Calculated properties

Task: estimate the HSE result for the (001) surface of ZnWO4 [P2/c] (7.5 Å film).
Answer: calculated smallest direct gap 4.372 eV

Q: What does LDA give for a 4H-carborundum(10-10) slab [P63mc] (hydrogen-terminated film, 8.0 Å thick)?
A: The calculated smallest direct gap is 2.701 eV.
In the lab, bulk SiC (3C, F-43m) shows a smallest direct gap of 5.8 eV (X5v-X1c critical point transition, assigned with band calculation, reflectivity).

Q: What does HSE06@PBE give for SnO2 [P3221]?
A: The calculated smallest direct gap is 3.402 eV.
Experimentally, SnO2 (tetragonal, P42/mnm) has a band gap of 3.6 eV.

Q: What does PBE+D3 give for a sheet of tetragonal calcium hydride bromide (CaHBr) [P4/nmm] (3 monolayers)?
A: The calculated smallest direct gap is 4.030 eV.